Simulation summary

- Rb2O2 in Cmce: r2SCAN shifted to the HSE06 gap refractive index extrapolated to infinite wavelength 1.61, clamped-ion dielectric permittivity ε(∞) 2.61, index of refraction at 589 nm 1.64, long-wavelength birefringence 0.095, birefringence Δn at 589 nm 0.106, Abbe coefficient 29
- Cs2Hg2F7 in P-1: r2SCAN depth of the other spin channel's band edge below the valence band maximum 0.11 eV, E_CBM(opposite spin) − E_CBM 2.94 eV